First-principles data

Hg4Mg2PbTe7 [R3m]; LDA (remark: doubtful: it includes the strain energy of another functional's geometry); formation energy: -0.26 eV per atom